Calculated properties

| compound | space group | case | theory | calculated smallest direct gap [eV] |
|---|---|---|---|---|
| CdHgZn$_{2}$Se$_{4}$ | Cm | ε_[100] = -1%, uniaxial | PBEsol | 0.331 |
| Mg3Ga2O6 | R3m | - | r2SCANh | 4.199 |